HSE06 with spin-orbit coupling gives PtGeSe (No. 198) a computed Eg of 1.14 eV. perturbation theory (r2SCAN) predicts that BiGa2Ge4SbTe12 (No. 1) (temperature: 600, bands: hse06, carriers: holes, doping: 19) has an optical dielectric constant (AMSET input) of 16.5.